DFT results

MS1 run on Mo₂WTaN₄ (C2, #5), neutral W antisite on the Mo site (WMo) (site 1 of 2), 24-atom host supercell finished: density of electronic states g(E) within roughly 0.4 eV on either side of the Fermi level = 0.492 states/eV per atom
DFT-r2SCAN run on Au₃LiNaKP₂ (R3m, #160) finished: formation enthalpy = -0.5 eV per atom
DFT-r2SCAN run on ZrTa2WC4 (I-4m2), (100) surface, 4.5 Å film finished: E_surf = 1.5 J m-2
DFT-PBEsol run on Cu₂Pt₆CaBa₃ (R3m, #160) finished: bulk modulus = 112 GPa
OFR2 run on marcasite-type RuN₂ finished: density of electronic states g(E) within roughly 0.4 eV on either side of the Fermi level = 0.482 states/eV per atom
DFT-HSE06 run on Au₂ScMgSi₂ (Amm2, #38), Al replacing Si (AlSi), 1 out of 8 finished: substitution energy E_sub = 0.2 eV
GFN1-xTB (tight binding) run on Ge2C (I-4m2), N substituting for C, 25% N finished: density of electronic states g(E) within roughly 0.4 eV on either side of the Fermi level = 0.191 states/eV per atom
EV93 run on Fe2Co3Pt4 (C2/m), (001) surface, 7.5 Å film finished: density of electronic states g(E) within roughly 0.2 eV on either side of the Fermi level = 0.905 states/eV per atom, spin polarization near the Fermi level = -58.94 %, maximum site-projected spin moment = 2.990 Bohr magnetons